First-principles data

At the r2SCAN level, Ca4PAsBr2 (P2/m) shows a cell volume per atom of 27.7 Å³/atom.